Computed values

| Formula | System | Functional | Remark | Harmonic vibrational wavenumber ν̃ [1/cm] |
|---|---|---|---|---|
| alpha-cristobalite SiO<sub>2</sub> (101) surface carrying 4.9 × 10¹⁴ single silanols/cm² | band of the antisymmetric N-C stretch of CH3 bonded to N (the highest in wavenumber of 3 such; one mode per cell) at the reacting site after the step Hf-O-H* + SiH(NMe2)3 → Hf-O-SiH(NMe2)2* + HNMe2 (earlier: HfCl4 binds at O-H and loses Cl as HCl, then H2O replaces the grafted group's Cl with OH, releasing HCl (three times)), 1.6 nm² cell | DFT (PBEsol) | such values missed their lab check in r2SCAN+rVV10; the product may have lower forms | 1204 |